Computed values

crystal; symmetry; method; result
Al3Mn4Ti2C3; C2/c, monoclinic; r2SCAN; "elastic constant (C44) 112 GPa; elastic constant (C55) 114 GPa; elastic constant (C66) 116 GPa; elastic constant (C15) 0.0 GPa; elastic constant (C25) -1.4 GPa; elastic constant (C35) 1.5 GPa"
molybdenum trioxide-II; -; r²SCAN+rVV10; "elastic constant (C11) 165 GPa; elastic constant (C12) 54.2 GPa; elastic constant (C13) 24.2 GPa; elastic constant (C22) 283 GPa; elastic constant (C23) 39.4 GPa; elastic constant (C33) 43.6 GPa"
Ni4Mo4O19; P1, triclinic; r²SCAN+U; "elastic constant (C11) 80.6 GPa; elastic constant (C12) 26.7 GPa; elastic constant (C13) 22.0 GPa; elastic constant (C22) 124 GPa; elastic constant (C23) 31.2 GPa; elastic constant (C33) 114 GPa"
Sr2BN2Cl; Pnma, orthorhombic; r2SCAN; "elastic constant (C11) 81.2 GPa; elastic constant (C12) 37.7 GPa; elastic constant (C13) 54.1 GPa; elastic constant (C22) 84.7 GPa; elastic constant (C23) 39.4 GPa; elastic constant (C33) 86.9 GPa"
RhCaSr2O6; P2_1/c, monoclinic; r2SCAN; "elastic constant (C44) 58.1 GPa; elastic constant (C55) 49.9 GPa; elastic constant (C66) 71.1 GPa; elastic constant (C15) -3.5 GPa; elastic constant (C25) 4.9 GPa; elastic constant (C35) -6.9 GPa"
CuNiSr; P-6m2, hexagonal; r2SCAN; "elastic constant (C11) 113 GPa; elastic constant (C12) 54.9 GPa; elastic constant (C13) 37.3 GPa; elastic constant (C33) 79.2 GPa; elastic constant (C44) 29.0 GPa"
BiAgTi4; Cmmm, orthorhombic; r2SCAN; "elastic constant (C44) 90.6 GPa; elastic constant (C55) 12.5 GPa; elastic constant (C66) 81.1 GPa"
Ca2TeF2; I4/mmm, tetragonal; r2SCAN; "elastic constant (C11) 129 GPa; elastic constant (C12) 21.5 GPa; elastic constant (C13) 33.6 GPa; elastic constant (C33) 101 GPa; elastic constant (C44) 23.8 GPa; elastic constant (C66) 26.8 GPa"
BiY4PSe2; P2/m, monoclinic; r²SCAN+rVV10; "elastic constant (C44) 65.4 GPa; elastic constant (C55) 61.8 GPa; elastic constant (C66) 51.2 GPa; elastic constant (C15) -21.2 GPa; elastic constant (C25) 21.2 GPa; elastic constant (C35) 1.6 GPa"
Sc2Mn3Rh; P63/mmc; r2SCAN; "elastic constant (C11) 150 GPa; elastic constant (C12) 53.7 GPa; elastic constant (C13) 57.3 GPa; elastic constant (C33) 202 GPa; elastic constant (C44) 62.8 GPa"
C10H10N4O; Cc, monoclinic; r²SCAN+rVV10; "elastic constant (C11) 16.1 GPa; elastic constant (C12) 12.0 GPa; elastic constant (C13) 14.3 GPa; elastic constant (C22) 18.2 GPa; elastic constant (C23) 10.0 GPa; elastic constant (C33) 28.5 GPa"
Y4Si2C; C2/m, monoclinic; r2SCAN; elastic constant (C46) 0.3 GPa
Ga2YLa2; P4/mbm, tetragonal; r2SCAN; "elastic constant (C11) 78.0 GPa; elastic constant (C12) 40.1 GPa; elastic constant (C13) 39.6 GPa; elastic constant (C33) 86.0 GPa; elastic constant (C44) 40.1 GPa; elastic constant (C66) 32.7 GPa"
Ni4Ti3; R-3, rhombohedral; r2SCAN; elastic constant (C15) 14.9 GPa
PtPbO2; Imma, orthorhombic; r2SCAN; "elastic constant (C11) 224 GPa; elastic constant (C12) 85.7 GPa; elastic constant (C13) 88.2 GPa; elastic constant (C22) 152 GPa; elastic constant (C23) 85.9 GPa; elastic constant (C33) 100 GPa"
Zn2PtMn; Pmmn, orthorhombic; r2SCAN; "elastic constant (C11) 254 GPa; elastic constant (C12) 97.3 GPa; elastic constant (C13) 82.3 GPa; elastic constant (C22) 231 GPa; elastic constant (C23) 112 GPa; elastic constant (C33) 200 GPa"
SnNi2Ho6; Immm, orthorhombic; r2SCAN; "elastic constant (C11) 99.6 GPa; elastic constant (C12) 36.9 GPa; elastic constant (C13) 53.1 GPa; elastic constant (C22) 97.1 GPa; elastic constant (C23) 43.9 GPa; elastic constant (C33) 99.5 GPa"
SnCrLaCaO6; Pc, monoclinic; r²SCAN+U; "elastic constant (C44) 98.3 GPa; elastic constant (C55) 85.7 GPa; elastic constant (C66) 92.2 GPa; elastic constant (C15) -1.1 GPa; elastic constant (C25) 0.5 GPa; elastic constant (C35) 1.0 GPa"
BaPtO3; C2/m; r2SCAN; "elastic constant (C44) 10.0 GPa; elastic constant (C55) 32.4 GPa; elastic constant (C66) 32.0 GPa; elastic constant (C15) 18.1 GPa; elastic constant (C25) 5.6 GPa; elastic constant (C35) -14.9 GPa"
Zr4ScN5; I4/m, tetragonal; r2SCAN; elastic constant (C16) 30.5 GPa
AgPt5Fe4; P4/mmm, tetragonal; r2SCAN; "elastic constant (C11) 340 GPa; elastic constant (C12) 99.7 GPa; elastic constant (C13) 164 GPa; elastic constant (C33) 274 GPa; elastic constant (C44) 83.6 GPa; elastic constant (C66) 40.7 GPa"
InTiCo2; Fm-3m, cubic; r2SCAN; "elastic constant (C11) 242 GPa; elastic constant (C12) 103 GPa; elastic constant (C44) 107 GPa"
Ga5Zn2Ag5; C2/m, monoclinic; r2SCAN; "elastic constant (C44) 18.9 GPa; elastic constant (C55) 25.9 GPa; elastic constant (C66) 19.8 GPa; elastic constant (C15) -20.3 GPa; elastic constant (C25) -8.9 GPa; elastic constant (C35) -13.9 GPa"
Sc2O5Se; P2_1/c, monoclinic; r2SCAN; "elastic constant (C44) 55.9 GPa; elastic constant (C55) 52.7 GPa; elastic constant (C66) 45.3 GPa; elastic constant (C15) 14.6 GPa; elastic constant (C25) 5.7 GPa; elastic constant (C35) -2.0 GPa"
CH10AlFN2O6P2; Cmcm, orthorhombic; r²SCAN+rVV10; "elastic constant (C44) 21.6 GPa; elastic constant (C55) 3.9 GPa; elastic constant (C66) 7.4 GPa"
Zn5Cu2Sc; Immm, orthorhombic; r2SCAN; "elastic constant (C11) 91.6 GPa; elastic constant (C12) 102 GPa; elastic constant (C13) 68.6 GPa; elastic constant (C22) 147 GPa; elastic constant (C23) 88.9 GPa; elastic constant (C33) 177 GPa"
UCu3K2S5; Cmcm, orthorhombic; r2SCAN; "elastic constant (C11) 105 GPa; elastic constant (C12) 23.4 GPa; elastic constant (C13) 16.1 GPa; elastic constant (C22) 49.2 GPa; elastic constant (C23) 20.7 GPa; elastic constant (C33) 88.0 GPa"
Al7Ag5Ca; Imm2, orthorhombic; r2SCAN; "elastic constant (C11) 164 GPa; elastic constant (C12) 59.6 GPa; elastic constant (C13) 50.8 GPa; elastic constant (C22) 169 GPa; elastic constant (C23) 52.7 GPa; elastic constant (C33) 167 GPa"
Nb2Se2S; P21/m; r2SCAN; "elastic constant (C11) 126 GPa; elastic constant (C12) 37.3 GPa; elastic constant (C13) 54.3 GPa; elastic constant (C22) 170 GPa; elastic constant (C23) 48.6 GPa; elastic constant (C33) 147 GPa"
Cu2MgMn4P6O24; P1, triclinic; r²SCAN+U; "elastic constant (C11) 135 GPa; elastic constant (C12) 80.9 GPa; elastic constant (C13) 58.2 GPa; elastic constant (C22) 177 GPa; elastic constant (C23) 73.4 GPa; elastic constant (C33) 121 GPa"
Pt2IrRh5; I4/mmm, tetragonal; r2SCAN; "elastic constant (C11) 451 GPa; elastic constant (C12) 216 GPa; elastic constant (C13) 209 GPa; elastic constant (C33) 436 GPa; elastic constant (C44) 164 GPa; elastic constant (C66) 190 GPa"
BiSn4La3; I4/mcm, tetragonal; r2SCAN; "elastic constant (C11) 95.0 GPa; elastic constant (C12) 38.6 GPa; elastic constant (C13) 32.4 GPa; elastic constant (C33) 98.3 GPa; elastic constant (C44) 22.6 GPa; elastic constant (C66) 28.1 GPa"